CdGa4P4Se (R3m) was studied in PET-OMAD-S (machine-learned potential), where its ΔHf equals -0.40 eV atom⁻¹.

Within r²SCAN+D3(BJ), Hf4SnS10 (C2/m) is found to have a ΔHf of -1.61 eV atom⁻¹.

BaAsP2 (P-1) was studied in HSE, where its ΔHf equals -0.76 eV atom⁻¹.

In2GaAs3 (I4/mmm) was studied in HSE, where its ΔHf equals -0.04 eV atom⁻¹.

CoNi2In4 (R-3m) was studied in GGA-PBEsol, where its ΔHf equals 0.03 eV atom⁻¹.

Within r²SCAN-L, ordered GaAs0.4P0.6 (I-4m2) (remark: doubtful: it includes the strain energy of another functional's geometry) is found to have a ΔHf of -0.46 eV atom⁻¹.

LaNaSeSO8 (P3m1) was studied in SevenNet-l3i5 (machine-learned potential), where its ΔHf equals -1.77 eV atom⁻¹.

Within DFT-LDA, Y3Al3Ta2O14 (C2) (remark: doubtful: it includes the strain energy of another functional's geometry) is found to have a ΔHf of -3.40 eV atom⁻¹.

HfFe2Sn3 (Cmmm) was studied in r²SCAN, where its ΔHf equals 0.20 eV atom⁻¹.

ordered Sn0.5Ge0.25Si0.25 (P-6m2) was studied in GGA-PBEsol, where its ΔHf equals 0.08 eV atom⁻¹.

Within optB88-vdW, Ti4Mn3Fe (I4/mmm) (ordered I4/mmm structure with 50% unlike-atom pairs) (remark: doubtful: it includes the strain energy of another functional's geometry) is found to have a ΔHf of -0.35 eV atom⁻¹.

K3GaH2F4 (C2/m) was studied in TM (remark: doubtful: it includes the strain energy of another functional's geometry), where its ΔHf equals -2.02 eV atom⁻¹.